Simulation summary

compound, method, remark, result
SrSi contact to Ge(110), r²SCAN with HSE06 band edges, -, ΦBn 0.76 eV; ΦBp -0.10 eV
Si2Ta2O9 in contact with GaAs, r²SCAN with hybrid band edges, a learned potential made the glass; this method failed its lab check, electron barrier height 1.597 eV; hole barrier height 3.928 eV